Calculated properties

r2SCAN meta-GGA predicts that Ba2PdGa3Sn4 in P-4m2 has a Fermi-level density of states g(EF) in the presence of SOC of 0.40 per eV per atom.